BaSr$_3$RhAu (Pmm2, No. 25) by PET-OMat-S (machine-learned potential) (remark: doubtful: the cell and its end members may not have kept one structure) → E$_{mix}$ (ref. Sr$_4$RhAu and Ba$_4$RhAu, both P4/mmm) -0.282 meV atom⁻¹